Simulation summary

At the r2SCAN+rVV10 with HSE06 band edges level, a film of CuAlSe2(103) on SrMg2As2(10-11) shows a barrier height for holes going from the film to the substrate of -1.41 eV and a barrier height for electrons going from the substrate to the film of -0.961 eV.
At the DFT (r2SCAN) level, monoclinic ZrO2 (P21/c) shows a density of 5.78 g/cm³, an energy above the lowest-energy combination of other phases of -364 meV per atom and an atomisation energy per atom of 7.53 eV/atom. Experimentally, ZrO2 (P21/c) has a density of 5.85 g/cm³ (baddeleyite) and a cohesive energy of 7.59 eV per atom (atomization enthalpy at 298 K, from measured heats, thermochemical cycle).
According to r2SCAN+rVV10, Cu(111)/ScPO4(100) has a minimum atom–atom distance between film and substrate of 2.07 Å and an interface dipole potential of 0.452 eV.
At the r2SCAN+rVV10 with HSE06 band edges level, a film of Al(111) on AlSb(110) (remark: this method failed a lab check: a barrier's change between two metals on one substrate) shows a Schottky barrier height for electrons of 0.921 eV and a Schottky barrier height for holes of 0.633 eV.
At the r2SCAN+rVV10 level, LaPb3(110)/Ca3AsN(100) (remark: this method failed a lab check: work of separation) shows a W_sep of 1.36 J/m².
According to r2SCAN+rVV10 with HSE06 band edges, a film of OsP2(010) on Si(111), coincidence cell 2 has a barrier height for holes going from the film to the substrate of -0.964 eV and a barrier height for electrons going from the substrate to the film of -0.703 eV.
At the r2SCAN+rVV10 with HSE06 band edges level, a vertical phosphorene/In2Se3-oct heterostructure of monolayers (remark: unreliable, as it has next to no gap; this method failed a lab check: barrier for holes) shows a barrier height for holes going from the bottom layer to the top layer of -1.18 eV.
According to r2SCAN+rVV10 with HSE06 band edges, a film of β-W(110) on InP(110) (remark: this method failed a lab check: a barrier's change between two metals on one substrate) has a Schottky barrier height for electrons of 0.644 eV and a Schottky barrier height for holes of 0.738 eV.
At the r2SCAN+rVV10 level, BaHfN2(001)/InSb(100) shows a W_sep of 1.09 J/m², a minimum atom–atom distance between film and substrate of 2.09 Å and an interface dipole potential of -2.82 eV.
According to r2SCAN+rVV10 with HSE06 band edges, a vertical InOBr/ZrSSe heterostructure of monolayers has a barrier height for electrons going from the bottom layer to the top layer of 0.665 eV.
According to r2SCAN+rVV10 with HSE06 band edges, the interface between Sn(100) and Ca-ended orthorhombic perovskite-structured CaSnO3(010) has a Schottky barrier height for electrons of 0.349 eV.
At the r2SCAN+rVV10 with HSE06 band edges level, a film of Ca2SnO4(010) on Mg2PN3(100) shows a barrier height for holes going from the film to the substrate of -2.17 eV and a barrier height for electrons going from the substrate to the film of -2.84 eV.
According to r2SCAN+rVV10, HfSi2(021)/Ru(0001) has a W_sep of 4.45 J/m², a minimum atom–atom distance between film and substrate of 2.24 Å and a contact potential difference of -0.313 eV.
According to DFT (r2SCAN), the a-Ti0.7Si0.3O2–GaN interface (remark: a learned potential made the glass) has a density ρ of the insulating film of 2.67 g/cm³ and an electronic dielectric constant of the gate insulator of 3.34.
At the r2SCAN+rVV10 level, WSi2(001)/Sr3BiN(100) shows a minimum atom–atom distance between film and substrate of 1.65 Å and an interface dipole potential of 2.40 eV.
According to r2SCAN+rVV10, the interface between Rh(001) and wurtzite-structured BeO(11−20) (remark: this method failed a lab check: a work of adhesion's change between two substrates) has a W_sep of 1.03 J/m², a metal–substrate work of adhesion Wa (not exceeding 2σ_metal) of 1.03 J/m² and a contact angle of 132 deg.